Calculated properties

Within MACE-MPA-0 (machine-learned potential), BiCa2OSbSr2 (space group I4mm, tetragonal) (under uniaxial strain of +2% in the [001] direction, other dimensions fixed) is found to have a strain energy of 2.879 meV/atom and a σ (uniaxial, tension positive) of 1.560 GPa.
CuSe2Y (space group R-3m, rhombohedral) was studied in LDA, where its V/N equals 27.3 Å³ per atom.
CuV (space group Cmmm, orthorhombic) (in the VIr lattice) was studied in r2SCAN+SOC, where its electronic density of states near the Fermi level (within about 0.2 eV) equals 1.284 states/eV per atom and its mean magnitude of the group velocity on the Fermi surface equals 1.892 10⁵ m/s.
Within r2SCAN, Ba2Mg2SeS3 (space group Pmm2) is found to have an electron effective mass of 0.47 m_e.